{"formula": "Mo/CdTe(001) Schottky contact", "xc": "r²SCAN", "interface energy [J/m²]": 1.59}
{"formula": "Ga2SrSi2O8", "sg": "No. 62", "xc": "HSE06", "computed band gap [eV]": 5.87}
{"formula": "BiClTe/TeO2 bilayer", "xc": "r2SCAN+rVV10 with HSE06 band edges", "remark": "this method failed a lab check: barrier for holes", "hole barrier from the lower sheet into the upper [eV]": -0.669}
{"formula": "P impurity in Cu at T = 450 K", "xc": "r²SCAN", "free energy of segregation to grain boundaries [eV]": -0.901, "segregation energy at the deepest site [eV]": -1.05, "volume added per dissolved atom [Å³]": 1.30}
{"formula": "β-Al0.25In0.25Ga1.5O3/β-(Al0.125Ga0.875)2O3, (−201) orientation, at the in-plane lattice constant of β-(Al0.125Ga0.875)2O3", "xc": "a dielectric-dependent hybrid + spin-orbit coupling", "electron barrier from the first layer into the second [eV]": 0.109, "computed first layer's gap [eV]": 5.08, "computed second layer's gap [eV]": 5.31}
{"formula": "Cu2SnTe3(101) (Imm2)/BiCuS2(001) (Pnma)", "xc": "r2SCAN+rVV10 with HSE06 band edges", "remark": "this method failed a lab check: a barrier's change between two metals on one substrate", "electron barrier [eV]": 0.0261, "hole barrier [eV]": 1.18}
{"formula": "interface between CoSi3 and amorphous HfO2", "xc": "r²SCAN", "remark": "a learned potential made the glass", "work function of the parted electrode [eV]": 4.79, "unrelaxed work of separation [J/m²]": 1.81}
{"formula": "Fddd SrN6(113) on I-42d CuGaS2(101)", "xc": "r2SCAN+rVV10 with HSE06 band edges", "valence offset (film less substrate) [eV]": -2.08, "conduction offset (film less substrate) [eV]": 0.647}
{"formula": "IrGe(101) (Pnma) on a Cu3Al(021) (Pmmn) substrate", "xc": "r2SCAN+rVV10", "work of separation [J/m²]": 2.87, "shortest distance across [Å]": 2.33, "contact potential [eV]": 0.348}
{"formula": "Mg(OH)2/PdSe2 bilayer", "xc": "r2SCAN+rVV10 with HSE06 band edges", "electron barrier from the lower sheet into the upper [eV]": 2.64}
{"formula": "I41/amd ScVO4(110) on P41212 TeO2(101)", "xc": "r2SCAN+rVV10", "work of separation [J/m²]": 0.416, "shortest distance across [Å]": 2.03, "interface dipole [eV]": 0.340}
{"formula": "interface between Co3Ti and amorphous ZrO2", "xc": "r²SCAN", "remark": "a learned potential made the glass", "work function of the parted electrode [eV]": 3.98, "unrelaxed work of separation [J/m²]": 2.94}
{"formula": "Sc2Se3(001) (Fddd)/NaI(110) (Fm-3m) stack", "xc": "r2SCAN+rVV10 with HSE06 band edges", "valence offset (film less substrate) [eV]": 1.01, "conduction offset (film less substrate) [eV]": -2.21}
{"formula": "Zn0.625Cd0.375S0.5625Se0.4375/Al0.3125Ga0.6875As0.6875P0.3125, (110) orientation, at the in-plane lattice constant of GaAs", "xc": "HSE06 + spin-orbit coupling", "hole barrier from the first layer into the second [eV]": -0.922, "computed first layer's gap [eV]": 2.27, "computed second layer's gap [eV]": 1.92}
{"formula": "I4/mmm Mn2Au(001) on P-6m2 WC(10-10)", "xc": "r2SCAN+rVV10", "work of separation [J/m²]": 3.78, "shortest distance across [Å]": 1.87, "contact potential [eV]": -1.60}
{"formula": "interface between Cu3Au(111) and tetragonal zirconia-structured ZrO2(001)", "xc": "r2SCAN+rVV10 with HSE06 band edges", "electron barrier [eV]": 1.29}
{"formula": "SnS/Bi2Se3 bilayer", "xc": "r2SCAN+rVV10 with HSE06 band edges", "remark": "unreliable, as it has next to no gap", "electron barrier from the lower sheet into the upper [eV]": 2.20}
{"formula": "AlF3(10-11) (R-3c)/WSe2(0001) (P6_3/mmc) stack", "xc": "r2SCAN+rVV10 with HSE06 band edges", "valence offset (film less substrate) [eV]": -8.76, "conduction offset (film less substrate) [eV]": 0.569}
{"formula": "ThSe2(101) (Pnma)/ZnTe(110) (F-43m) stack", "xc": "r2SCAN+rVV10 with HSE06 band edges", "valence offset (film less substrate) [eV]": -0.898, "conduction offset (film less substrate) [eV]": -1.88}
{"formula": "Pt(111) (Fm-3m) on a RbLaS2(10-14) (R-3m) substrate, fit 4", "xc": "r2SCAN+rVV10", "shortest distance across [Å]": 2.36, "interface dipole [eV]": 2.51}
{"formula": "Im-3m Ta(111) on P-3m1 La2O2Se(0001)", "xc": "r2SCAN+rVV10", "remark": "this method failed a lab check: work of separation", "work of separation [J/m²]": 2.15}
{"formula": "Cu(100) (Fm-3m) on a Cu2WS4(001) (I-42m) substrate", "xc": "r2SCAN+rVV10", "remark": "this method failed a lab check: work of separation", "work of separation [J/m²]": 0.887}
{"formula": "ZrGe2(001) (Cmcm)/LaOS(110) (Cmce)", "xc": "r2SCAN+rVV10 with HSE06 band edges", "remark": "this method failed a lab check: a barrier's change between two metals on one substrate", "electron barrier [eV]": 2.32, "hole barrier [eV]": 0.195}
{"formula": "NbN(10-10) (P-6m2) on a MgNb2O6(100) (Pbcn) substrate, fit 2", "xc": "r2SCAN+rVV10", "remark": "this method failed a lab check: work of separation", "work of separation [J/m²]": 0.844}
{"formula": "monolayer WSSe (Se side down) on graphite", "xc": "r2SCAN+rVV10", "unrelaxed work of separation [J/m²]": 0.329, "spacing [Å]": 3.59, "work function of the contact [eV]": 4.29, "change of vacuum level on adding the sheet [eV]": 0.903}
{"formula": "Sr2Ta2O7(010) (Cmcm)/AlF3(10-14) (R-3c) stack", "xc": "r2SCAN+rVV10 with HSE06 band edges", "valence offset (film less substrate) [eV]": 1.80, "conduction offset (film less substrate) [eV]": -4.59}
{"formula": "SrNb4O6(001) (P4/mmm)/Sr3Ti2O7(001) (I4/mmm)", "xc": "r2SCAN+rVV10 with HSE06 band edges", "remark": "this method failed a lab check: a barrier's change between two metals on one substrate", "electron barrier [eV]": 0.391, "hole barrier [eV]": 3.06}
{"formula": "interface between Cr3Rh and amorphous HfO2", "xc": "r²SCAN", "remark": "a learned potential made the glass", "work function of the parted electrode [eV]": 4.10, "unrelaxed work of separation [J/m²]": 2.68}
{"formula": "Mo3Te4(10-11) (R-3) on a ScAlN2(010) (Pmc2_1) [wurtzite (10-10)] substrate", "xc": "r2SCAN+rVV10", "shortest distance across [Å]": 2.08, "interface dipole [eV]": 1.89}
{"formula": "amorphous Ta0.8Al0.2O2.3–GaN interface", "xc": "dielectric-dependent PBE0", "remark": "a learned potential made the glass", "computed insulator gap [eV]": 5.67}
{"formula": "ZnCdGe2P4", "sg": "No. 82", "xc": "HSE06", "computed band gap [eV]": 1.85}
{"formula": "R-3m KPrTe2(10-14) on F-43m DyNiSb(110)", "xc": "r2SCAN+rVV10 with HSE06 band edges", "remark": "4f levels left out", "valence offset (film less substrate) [eV]": -1.28, "conduction offset (film less substrate) [eV]": -0.113}